Relaxed structures from a DFT study of a free-standing (110) film of 10 cation layers cut from rock salt (Fm-3m) ZnO; 2×2 cell, with 3 H2O taken up on each face per 51 Å² cell

They can include metastable forms, forms that only their symmetry keeps from distorting, and reference structures, such as a clean host or a free molecule. Many lattices were held, and may come from another functional. Learned potentials proposed many of the starting structures, and made any amorphous part.

A film (12 H, 46 O and 40 Zn atoms), relaxed in r2SCAN+rVV10:
98
Lattice="6.0236 0 0 0 8.5187 0 0 0 32.1" pbc="T T F"
H 4.963 0.208 7.009
H 1.912 8.435 7.049
H 4.798 4.836 7.233
O 5.033 8.146 7.771
O 1.997 0.36 7.897
O 4.748 4.117 7.869
H 5.44 2.331 8.395
H 2.634 1.918 8.537
H 5.73 6.575 8.48
Zn 3.427 8.087 8.968
Zn 0.383 0.163 9.109
O 5.894 2.147 9.236
Zn 3.201 4.366 9.214
O 2.877 2.432 9.329
Zn 6.016 4.273 9.418
O 0.004 6.297 9.361
O 3.013 6.255 9.427
O 4.406 0.017 10.696
O 1.411 0.056 10.786
Zn 4.466 2.069 10.765
Zn 1.541 2.156 10.847
O 1.436 4.253 10.789
Zn 1.555 6.425 10.768
Zn 4.508 6.391 10.831
O 4.503 4.2 10.856
Zn 2.981 0.002 12.232
Zn 5.986 0.004 12.239
O 3.009 2.133 12.306
O 6.013 2.117 12.261
Zn 2.998 4.271 12.293
Zn 6.011 4.256 12.322
O 2.998 6.395 12.341
O 6.017 6.406 12.253
O 1.51 0.007 13.793
O 4.519 0.008 13.758
Zn 1.495 2.119 13.807
Zn 4.513 2.131 13.793
O 1.502 4.257 13.792
O 4.515 4.265 13.812
Zn 1.494 6.406 13.793
Zn 4.512 6.404 13.805
Zn 3.009 0.011 15.282
Zn 6.019 0.011 15.281
O 3.005 2.136 15.303
O 6.017 2.134 15.302
Zn 3.008 4.262 15.301
Zn 6.017 4.263 15.307
O 3.006 6.394 15.316
O 6.022 6.396 15.281
O 1.501 0.009 16.812
O 4.513 0.006 16.775
Zn 1.503 2.135 16.82
Zn 4.513 2.134 16.819
O 1.498 4.262 16.809
O 4.515 4.263 16.808
Zn 1.503 6.398 16.795
Zn 4.512 6.397 16.802
Zn 3.001 0.016 18.302
Zn 6.018 0.015 18.29
O 0.003 2.135 18.334
O 3.016 2.135 18.316
Zn 3.002 4.248 18.302
Zn 6.02 4.26 18.316
O 3.008 6.388 18.317
O 6.023 6.396 18.283
O 1.501 0.016 19.847
O 4.506 0.005 19.757
O 1.496 4.245 19.843
O 4.518 4.262 19.798
Zn 1.496 6.387 19.78
Zn 4.507 6.401 19.808
Zn 1.47 2.131 19.861
Zn 4.489 2.129 19.866
O 6.012 6.329 21.243
Zn 3.063 0.037 21.332
Zn 6.017 0.002 21.268
O 2.919 2.185 21.318
Zn 5.974 4.197 21.339
Zn 3.049 4.284 21.255
O 2.946 6.381 21.315
O 5.913 2.145 21.4
Zn 1.501 6.402 22.682
O 1.513 8.426 22.74
O 4.523 8.385 22.672
O 4.387 4.561 22.773
O 1.379 4.276 22.867
Zn 4.709 6.496 22.885
Zn 1.896 2.293 22.998
Zn 4.937 1.699 23.129
H 1.212 0.185 23.62
H 4.145 4.047 23.567
H 0.925 4.461 23.707
O 3.509 2.488 24.207
O 0.231 6.246 24.231
O 0.517 1.758 24.328
H 0.282 6.965 24.866
H 3.427 2.042 25.054
H 0.445 2.337 25.091

A film (12 H, 46 O and 40 Zn atoms), relaxed in r2SCAN+rVV10:
98
Lattice="6.0236 0 0 0 8.5187 0 0 0 32.1" pbc="T T F"
H 4.955 0.205 7.003
H 1.866 0.01 7.065
H 4.794 4.748 7.239
O 4.78 4.031 7.879
O 4.859 8.285 7.852
O 1.869 8.161 7.951
H 5.527 2.298 8.438
H 2.636 6.595 8.524
H 5.598 6.605 8.484
Zn 3.354 0.379 9.013
Zn 0.321 0.087 9.158
Zn 3.197 4.116 9.213
O 5.962 2.111 9.287
O 2.911 6.058 9.293
O 5.954 6.315 9.341
Zn 6.014 4.284 9.423
O 2.98 2.227 9.451
O 4.414 8.502 10.725
Zn 1.557 2.143 10.831
Zn 4.495 2.126 10.845
O 1.433 4.258 10.778
Zn 1.525 6.41 10.789
Zn 4.463 6.448 10.763
O 1.426 8.506 10.809
O 4.497 4.288 10.856
Zn 2.98 0.01 12.249
O 6.021 2.121 12.252
Zn 2.999 4.271 12.299
Zn 6.01 4.277 12.325
O 2.997 6.388 12.282
O 6.014 6.401 12.274
Zn 5.988 8.515 12.256
O 3.007 2.141 12.372
O 1.509 0.002 13.805
O 4.517 0 13.77
Zn 1.496 2.122 13.819
Zn 4.512 2.127 13.822
O 1.502 4.264 13.795
O 4.517 4.265 13.819
Zn 1.493 6.406 13.792
Zn 4.512 6.399 13.787
Zn 3.009 0.004 15.294
O 3.004 2.132 15.334
O 6.018 2.129 15.3
Zn 3.008 4.257 15.306
Zn 6.017 4.263 15.312
O 3.006 6.388 15.299
O 6.019 6.391 15.295
Zn 6.018 8.517 15.293
O 1.501 0 16.821
Zn 1.504 2.126 16.831
Zn 4.512 2.126 16.832
O 1.498 4.256 16.814
O 4.515 4.257 16.814
Zn 1.502 6.389 16.796
Zn 4.512 6.388 16.801
O 4.512 8.517 16.785
Zn 3 0.006 18.312
Zn 6.018 0.003 18.3
O 0.003 2.127 18.336
O 3.016 2.127 18.333
Zn 3.002 4.24 18.308
Zn 6.02 4.253 18.321
O 3.008 6.38 18.315
O 6.023 6.388 18.292
O 1.497 4.237 19.848
O 4.518 4.256 19.803
Zn 1.496 6.377 19.784
Zn 4.507 6.392 19.811
O 4.506 8.513 19.765
O 1.501 0.008 19.855
Zn 1.47 2.122 19.87
Zn 4.488 2.12 19.872
Zn 3.063 0.032 21.34
O 2.919 2.179 21.33
Zn 5.976 4.189 21.344
Zn 3.05 4.278 21.258
O 6.013 6.321 21.25
O 2.947 6.373 21.318
Zn 6.019 8.509 21.276
O 5.91 2.138 21.398
Zn 1.502 6.394 22.686
O 1.516 8.416 22.746
O 4.525 8.379 22.68
O 4.389 4.555 22.778
O 1.381 4.268 22.876
Zn 4.709 6.49 22.889
Zn 1.916 2.293 23.018
Zn 4.948 1.694 23.13
H 1.218 0.18 23.625
H 4.154 4.043 23.574
H 0.924 4.457 23.713
O 3.529 2.483 24.222
O 0.231 6.238 24.235
O 0.529 1.751 24.332
H 0.284 6.956 24.872
H 3.452 2.034 25.067
H 0.453 2.328 25.097

A film (12 H, 46 O and 40 Zn atoms), relaxed in r2SCAN+rVV10:
98
Lattice="6.0236 0 0 0 8.5187 0 0 0 32" pbc="T T F"
H 4.219 4.249 7.002
H 1.172 4.653 7.011
H 4.823 0.676 7.218
O 1.116 3.971 7.685
O 4.765 8.418 7.782
O 4.16 4.649 7.874
H 0.429 2.284 8.344
H 5.58 6.547 8.31
H 3.281 6.185 8.438
Zn 2.691 3.865 8.902
Zn 3.205 0.124 9.113
Zn 5.782 4.319 9.108
O 0.056 2.088 9.219
O 5.929 6.425 9.208
O 2.967 6.696 9.207
Zn 5.994 0.04 9.338
O 2.992 2.006 9.349
O 1.545 4.305 10.583
Zn 1.525 6.361 10.641
Zn 1.514 2.104 10.724
Zn 4.45 2.182 10.721
O 4.55 4.271 10.709
Zn 4.456 6.378 10.708
O 1.457 8.463 10.668
O 4.517 0.017 10.778
Zn 2.993 4.266 12.144
Zn 2.995 0.004 12.198
O 6.013 2.145 12.15
Zn 0.005 4.266 12.159
O 0.002 6.374 12.161
O 3.005 6.393 12.192
Zn 6.018 8.505 12.224
O 2.983 2.138 12.261
O 1.5 0 13.693
O 4.513 0.001 13.714
Zn 1.492 2.144 13.718
Zn 4.51 2.141 13.707
O 1.488 4.267 13.673
O 4.498 4.261 13.699
Zn 1.495 6.383 13.687
Zn 4.514 6.379 13.694
Zn 3.01 0.006 15.203
Zn 6.015 0.002 15.207
O 3.001 2.133 15.228
O 6.017 2.134 15.199
Zn 3.007 4.259 15.191
Zn 6.012 4.264 15.195
O 3 6.39 15.202
O 6.017 6.391 15.189
O 1.502 0.004 16.714
O 4.513 0.002 16.7
Zn 1.504 2.135 16.727
Zn 4.512 2.134 16.727
O 1.499 4.26 16.705
O 4.516 4.262 16.707
Zn 1.502 6.389 16.697
Zn 4.512 6.39 16.703
Zn 3.002 0.013 18.212
Zn 6.019 0.01 18.203
O 0.005 2.133 18.235
O 3.018 2.133 18.23
Zn 3.003 4.245 18.202
Zn 6.022 4.257 18.213
O 0.002 6.392 18.19
O 3.009 6.383 18.216
O 4.506 0.001 19.67
O 1.497 4.242 19.746
O 4.519 4.26 19.699
Zn 1.497 6.382 19.686
Zn 4.509 6.397 19.709
O 1.501 0.014 19.75
Zn 1.471 2.129 19.77
Zn 4.49 2.126 19.773
O 6.013 6.326 21.15
Zn 3.064 0.036 21.241
O 2.92 2.184 21.229
Zn 5.976 4.194 21.243
Zn 3.052 4.284 21.155
O 2.947 6.378 21.218
Zn 6.018 8.514 21.176
O 5.911 2.144 21.301
Zn 1.502 6.397 22.588
O 1.515 8.419 22.642
O 4.524 8.384 22.584
O 4.389 4.56 22.676
O 1.38 4.274 22.777
Zn 4.709 6.495 22.792
Zn 1.918 2.3 22.915
Zn 4.95 1.697 23.035
H 1.221 0.187 23.521
H 4.154 4.047 23.472
H 0.922 4.46 23.614
O 3.531 2.49 24.122
O 0.231 6.244 24.138
O 0.535 1.754 24.232
H 0.283 6.964 24.771
H 3.45 2.042 24.967
H 0.461 2.329 24.998
